Simulation summary

TiN (Fm-3m), vacancy-mediated yttrium diffusion, on Ti's site, paired with a vacancy of Ti
functional: r²SCAN
remark: not checked against measurements
vacancy–solute binding energy, positive for attraction: 0.06 eV

AlN(0001) with 75% F coverage relative to the top-layer Al sites, Cl atom (bonded to Si, and to Al of the surface) of intact adsorbed SiMe3Cl, coverage 1.00 per nm²
functional: r²SCAN on r²SCAN+rVV10 geometries
remark: the slab has an unscreened polarization field; at best metastable, as a reacted form is lower; a bond of the surface opens
Cl Bader charge (ground state): -0.76 e
Bader charge of Cl with the core hole (hole charge included): -0.04 e
gain in QTAIM electron population of the adsorbate due to the core hole (exaggerates the charge transfer): 0.16

amorphous Ga-Zn oxide (Ga:Zn = 1:2), O atom (bonded to 1 Ga and 3 Zn; 3.13 Å from the defect) at interstitial H (charge -1; as H on metal; nearest metals Zn at 1.6 Å, Zn at 1.7 Å, Zn at 2.9 Å, Zn at 3.1 Å and Ga at 3.2 Å)
functional: LAK on r²SCAN geometries
remark: such values missed their lab check; a learned potential made the glass; usually not the lowest form at this charge
¹⁷O NMR quadrupolar coupling parameter C_Q: -2.48 MHz

a-In–Ga–Zn–O with cation ratio In:Ga:Zn = 3:1:1, In atom (bonded to 5 O; 3.11 Å from the defect) at an O vacancy (charge +2; the missing O was bonded to 2 In and 1 Ga; nearest metals Ga at 2.1 Å, In at 2.2 Å, In at 2.3 Å, In at 3.1 Å and Zn at 3.4 Å)
functional: HSE06 on r²SCAN geometries
remark: such values missed their lab check, which had only other elements; a learned potential made the glass
¹¹⁵In NQCC (C_Q): -134 MHz

NO adsorbed on Cl-precovered Ru(0001) with 5.9 Cl atoms per nm², 1.02 nm² cell
functional: RPBE//rev-vdW-DF2
remark: the same calculation in rev-vdW-DF2 missed its lab check on clean surfaces
binding energy to the surface (negative if bound): -2.15 eV
change in adsorption energy relative to the clean surface (positive = weaker binding): 0.03 eV

Co_5 cluster adsorbed on the α-cristobalite SiO2(101) surface at a coverage of 4.9 single silanols/nm²
functional: r²SCAN+rVV10
remark: this method missed its lab check; reactions weren't searched for, so a lower one may exist
relative energy of the surface-bond-cleaving geometry versus the lowest-lying intact geometry: -0.26 eV

zinc-blende GaP (F-43m), Si on Ga's site next to interstitial H, charge 0, C3v symmetry, local vibrational mode: the 3rd highest of 4, 2-fold degenerate
functional: RPBE at r²SCAN's lattice
harmonic frequency calculated in the 64-atom host supercell with one k-point: 474 cm^-1

bare Pd(111), surface Pd atom (bonded to H and 9 Pd, and to Si of the adsorbate; 0.1 Å above the adsorbate-free surface's top heavy atom) beside reacted SiH4 (split into SiH (on Pd) and 3 × H (on Pd)), coverage 0.95 per nm²
functional: RPBE ΔSCF on r²SCAN+rVV10 geometries
remark: its lab check passed, but had no case like this; other products may be lower
Pd 3d5/2 BE (vs. E_F, one-point calibration to experiment): 336.01 eV
ΔE_B(Pd 3d5/2) relative to the substrate line: 0.93 eV

a-In–Ga–Zn–O with cation ratio In:Ga:Zn = 4:2:3, nearest metal to an H on metal at an O vacancy holding one H (charge -1; with two electrons trapped on metals)
functional: LAK on r²SCAN geometries
remark: such values missed their lab check; a learned potential made the glass; most sites may ionize in a larger cell; most sites are probably less stable than at charge +1
absolute ⁶⁷Zn C_Q (mean of 8 sites where that metal is Zn): 21.8 MHz
minimum magnitude of the ⁶⁷Zn quadrupolar coupling constant C_Q over 8 sites where that atom is Zn: 14.4 MHz
largest absolute ⁶⁷Zn NQCC (C_Q) of 8 sites with Zn in that position: 32.4 MHz
standard deviation (1σ) of the magnitude of the ⁶⁷Zn quadrupolar coupling constant C_Q over 8 Zn sites: 6.2 MHz

AlAs (F-43m) at a substitutional Ge doping level of 3.4×10²⁰ cm⁻³ (Al-site dopant fraction x = 1.56%), periodic array of neutral dopants, at the undoped r2SCAN lattice, no spin-orbit coupling
functional: LAK on r²SCAN geometries
remark: not checked against measurements; other states lie between the host-like edges
computed bandgap shift upon doping, measured between the host-like band edges: -0.006 eV

hydroxylated β-Ga2O3(010) with 5.8 terminal and 5.8 bridging OH/nm², reaction O-H* + Ga(NMe2)3 → O-Ga(NMe2)2* + HNMe2 (first ligand exchange), 1.37 nm² cell
functional: r²SCAN+rVV10
remark: this method missed its lab check on barriers; a higher saddle may lie on the way; the saddle covers only a later part of the step
E_a from the start of the path: 0.31 eV
ΔE‡ measured from the infinitely separated reactants: -1.70 eV
energetic span δE, max(E_j − E_i) with state j after state i, desorption included: 0.31 eV

the reaction Ir(cod)(Cp)* + O* → Ir(cyclo[CCHCHCHCH])(cod)* + OH* on Ir(100), cod: 1,5-cyclooctadiene
functional: harmonic transition-state theory on rev-vdW-DF2
remark: this method missed its lab check on barriers; an adsorbate's ring lies on the surface, and has nearly left its metal
log10 k_b (s⁻¹ per site, unit coverages) at 300 °C: -21.5

Ti5Si3 (P63/mcm), dissolved In, rich limits set by the pure elements or spontaneous vacancies, ignoring other compounds
functional: RPBE on r²SCAN geometries
remark: not checked against measurements; this route is in doubt
Ti-rich equilibrium activation enthalpy of interstitial diffusion, with its most stable site as the zero of energy: 3.81 eV
Si-rich equilibrium activation enthalpy of interstitial diffusion, with its most stable site as the zero of energy: 3.43 eV

one Si atom on free-standing graphene with a four-atom hole (one C and its three neighbours)
functional: RPBE-D3(0) on r²SCAN+rVV10 geometries
remark: r2SCAN+rVV10 missed the one such barrier measured; bonds of the sheet break open; partly strain, at r2SCAN+rVV10's lattice constant
energy of the membrane-crossing transition state relative to the separated atom and sheet: -2.22 eV
penetration TS energy referenced to an adatom on the defect-free sheet: -1.79 eV

the product complex of the gas-phase ligand exchange WH3Cl2 + AlH3 → WH4Cl + AlH2Cl, doublet
functional: ωB97X-D3(BJ)
ΔS with respect to the free reactants at 298 K and 1 bar: -143.9 J/(mol K)
r(W–Al) for the extra bond linking the two reactants: 2.65 Å
W-Al Mayer bond order (extra bond between the reactants): 0.54
r(W–H) for the extra bond linking the two reactants: 1.81 Å
W-H Mayer bond order (extra bond between the reactants): 0.51
r(H–Al) for the extra bond linking the two reactants: 2.07 Å

heavily lithium-doped ZnTe (F-43m, 1.1×10²¹ dopant atoms/cm³ on 6.25% of the zinc sites), periodic array of neutral dopants, at the undoped r2SCAN+rVV10 lattice, no spin-orbit coupling
functional: HSE06 on r²SCAN geometries
remark: not checked against measurements
E_VBM − E_F of the pure host at equal hole concentration with a homogeneous compensating background charge: 0.260 eV

an intermediate of the gas-phase abstraction NiCl2 + GeH3 → NiCl + GeH3Cl, doublet, with both the old and the new bonds
functional: ωB97M-V//ωB97X-D3(BJ)
remark: not checked against measurements
H(298 K) − ΣH(free reactants, 298 K): -158.7 kJ/mol

ordered Hf0.5Zr0.5O2 (Pc), Sc_{Hf}-V_{O} associate, on the O site with 2 Hf + 1 Zr neighbours at a mean 2.11 Å, net spin 1 μB at charge -2 and 0 μB at charge -3, in a metastable form at charge -2
functional: r²SCAN
remark: the pair isn't bound at some charges; this method missed its lab check
(2-/3-) charge transition level above the VBM: 4.37 eV
(2-/3-) charge transition level below the CBM: 0.10 eV

interstitial-type H defect near the interface of a monoclinic ZrO2(001) layer on non-crystalline SiO2, 6.8 Å into the amorphous SiO2 from interface 2, bonded to 1 O at charge +1, bonded to 1 Si at charge -1
functional: HSE
remark: one site in one model; a metastable level; its depth differs with its charge; this method missed its lab check; includes rebonding
ΔQ = (Σ m_i ΔR_i²)^½ between charge states +1 and 0: 3.5 amu^½ Å

Si DB backed by three Si atoms near the Si(001)/HfSiO4 interface, 0.5 Å into the Si from interface 2, the lower (001) face of Si against HfSiO4, total charge 0, reaction: Si• + H2O → Si-OH + H
functional: r²SCAN
remark: one path at one site in one model; the released atom ends up bonded, not free; an end point may not be fully relaxed; the path dips below its end; not checked against measurements
energy of the reaction-path end point relative to the neutral dangling bond and H2O at infinite separation: -0.47 eV

dissociation of adsorbed Al(CH3CH(CH2)CH3)(CH3O) into adsorbed Al(CH3O) and adsorbed CH3CH(CH2)CH3 on Al-terminated D023-ZrAl3(110)
functional: harmonic transition-state theory on RPBE//rev-vdW-DF2
log10 of the rate constant of the forward reaction in s⁻¹ at 200 °C: 4.1
log10 of the rate constant of the forward reaction in s⁻¹ at 300 °C: 5.6
log10 of the rate constant of the forward reaction in s⁻¹ at 400 °C: 6.7
log10 k_b (s⁻¹ per site, unit coverages) at 300 °C: 11.8

In-Ga-O in the amorphous phase (In:Ga at. ratio 3:1), In atom (bonded to 5 O; to 4 O without the defect; 3.83 Å from the defect) at an O vacancy holding one H (charge +1; as H on metal; the missing O was bonded to 2 In and 2 Ga; nearest metals Ga at 1.9 Å, In at 2.3 Å, Ga at 2.4 Å, In at 2.5 Å and Ga at 3.4 Å)
functional: HSE06 on r²SCAN geometries
remark: such values missed their lab check, which had only other elements; a learned potential made the glass; the structure isn't a minimum in HSE06; includes a lasting rearrangement of the glass
¹¹⁵In NQCC (C_Q): -172 MHz

Sb-doped Σ13 (431)[-111] symmetric tilt grain boundary in bcc Mo, one solute atom per 1.01 nm²
functional: r²SCAN
remark: only its sign was checked against measurements
ΔW_sep per solute atom (Rice-Wang), solute at the most stable site of either fracture surface, negative for embrittlement: -2.56 eV
areal change in separation energy caused by the solute, for the most favorable site on either fracture surface: -0.41 J/m^2

α-Al2O3 (R-3c), Ca_{Al}-Si_{Al} associate, charge +2, spin 1, about C1 symmetry, nucleus: Al with 6 O at 1.80 to 2.20 Å, 2.2 Å from the atom with the most spin
functional: PBEsol on HSE06 geometries
²⁷Al nuclear quadrupole coupling constant (NQCC): -6.82 MHz
spin density integrated over the atom's Voronoi cell: -0.002 electrons